Computed values

crystal & symmetry & system & functional & remark & calculated band gap [eV] & experiment \\
\hline
CdZnTe2 & R3m & at 1 GPa & PBE0@PBE & - & 2.1 & - \\
Sb$_4$S$_3$SeTe$_2$ & - & 2D sheet, uniaxial strain of +1.2% in the sheet plane, transverse to the shortest primitive vector & DFT (PBEsol) & - & 0.6 & - \\
hexagonal La$_2$O$_3$ & P-3m1, #164 & uniaxial [0001] strain of +2%, laterally clamped & r2SCAN meta-GGA & - & 4.3 & unstrained La2O3 (P-3m1): band gap 6.0 eV \\
SnGeSi$_2$O$_8$ & Immm, #71 & uniaxial strain ε = +1% along [100] & DFT (PBEsol) & - & 2.4 & - \\
MgCd$_2$ZnTe$_4$ & Pmmm, #47 & under an applied pressure of 3 GPa & PBEsol+D3(BJ)+U & - & 0.0 & - \\
Nb$_2$O$_3$Se & P3m1, #156 & under biaxial strain of +3% in the (0001) plane, other dimensions fixed & PBE+D3(BJ) & - & 0.0 & - \\
BiSbTe4 & C2/m & - & vdW-DF-C09 & - & 0.0 & - \\
Sn4S2TeSe & Pm & - & HSE06 hybrid DFT & - & 0.8 & - \\
InAl$_3$P$_2$As$_2$ & Pmm2, #25 & under an applied pressure of 0.5 GPa & PBEsol+SOC & - & 1.0 & - \\
Cs$_2$RbBiF$_6$ & Fm-3m, #225 & +0.8% (001) biaxial strain & r2SCAN meta-GGA & - & 5.3 & - \\
K$_2$CuF$_4$ & I4/mmm, #139 & - & r2SCAN meta-GGA & not the ground state & 0.2 & - \\
CaMg$_2$Sb$_2$ & P-3m1, #164 & - & HSE06@PBE & - & 1.3 & - \\
Ti$_3$Bi & P6$_3$/mmc, #194 & under biaxial strain of +2% in the (0001) plane, other dimensions fixed & DFT (PBE) & - & 0.0 & unstrained Ti3Bi (phase not stated): band gap 0 eV (a metal, no gap) \\
InAlPSb & Pmm2, #25 & - & GW (G0W0@PBE) & - & 0.6 & - \\
SnZr$_2$WSe$_8$ & P3m1, #156 & at the lattice parameters of SnZr$_2$WS$_8$ & DFT-LDA & - & 0.0 & - \\
Ga$_2$PAs & Cmm2, #35 & uniaxial [100] strain of -3%, laterally clamped & GLLB-SC & - & 1.7 & unstrained GaP0.5As0.5 (alloy, F-43m): band gap 2.05 eV \\
zinc-blende GaSb & F-43m & - & PBEsol0 & - & 0.8 & band gap 0.67 eV (zincblende, 300 K) \\
Ti$_3$CN$_2$ & C2/m, #12 & Immm ordering & TPSS & - & 0.0 & - \\
cubic perovskite KCdF$_3$ & - & - & HSE06 hybrid DFT & - & 5.1 & - \\
FePtGeSi & P2$_1$, #4 & - & DFT (PBE) & doubtful & 0.0 & - \\
InGaAsSb & Pmm2, #25 & at the lattice parameters of InGaPSb & r²SCAN+rVV10 & doubtful: the gap is so narrow that the bands may be crossed or inverted & 0.0 & - \\
Sc$_2$Y$_3$B$_3$N$_8$ & Pm, #6 & - & DFT (PBEsol) & - & 0.8 & - \\
SiGe & Cm, #8 & uniaxial [100] strain of +3%, laterally clamped & HSE06@PBE & doubtful: the step to a band edge, which was taken from another method's bands, may not hold here & 0.8 & Si0.5Ge0.5 (alloy, amorphous): optical gap 1.45 eV (film, hydrogenated a-Si,Ge:H, about 50 at.% Ge, glow discharge, Tauc plot) \\
SnSi$_4$C$_5$ & P3m1, #156 & [1-100]–[11-20] shear strain: +3.38% & r2SCAN meta-GGA & - & 0.9 & - \\
Nb$_2$AsP & Imm2, #44 & uniaxial strain ε = +0.75% along [001] & r2SCAN meta-GGA & - & 0.0 & - \\
Mo$_4$S$_7$Se & P3m1, #156 & under an applied pressure of 3 GPa & GFN1-xTB (tight binding) & doubtful: it relaxed to a cell whose proportions differ from the given one's by over 8% & 0.6 & - \\
Hf2S3Se & - & sheet, +0.75% uniaxial strain in its plane, at right angles to a shortest lattice vector & HSE06@PBE & - & 1.8 & - \\
Th2N2Te & I4/mmm & - & HSE03 & - & 2.2 & - \\
SnCuPF & P4/mmm, #123 & - & LDA (VWN) & - & 0.0 & - \\
GeHfO4 & F-43m & - & PBE0 & - & 6.9 & - \\
WMo3Se8 & Pmm2 & -1.2% biaxial strain in the (010) plane & rev-vdW-DF2 & - & 0.9 & - \\
ScTaSe2Te2 & No. 156 & -2% uniaxial strain along [11-20] & rev-vdW-DF2 & - & 0.0 & - \\